Calculated properties

We ran r2SCAN meta-GGA on CaMnB4(131) (space group #65) and found that its surface energy is 1.9 J/m2.

When CaYC4(100) (space group #141) is calculated with r2SCAN meta-GGA, the surface energy is 0.6 J/m2.

When the (210) surface of B2 WMo (space group Pm-3m) is calculated with r2SCAN meta-GGA, the surface energy is 3.6 J/m2.

We ran r2SCAN meta-GGA on arsenopyrite-type FeAsSe(11-1) (without spin polarization) and found that its surface energy is 1.2 J/m2.